| formula | system | method | remark | I-I bond length within the adsorbate [Å] |
|---|---|---|---|---|
| I2 adsorbed on Si-terminated MnP-type RhSi(011) (axes b < a < c) precovered with 17.7 F per nm² | supercell area of 1.58 nm² | rev-vdW-DF2 | the surface itself rearranges; an adsorbed state may be short-lived; only a state on top of the layer, and a chemisorbed one may have been missed; the layer has a lower arrangement that the search missed; may include a further rebuilding of the surface | 2.67 |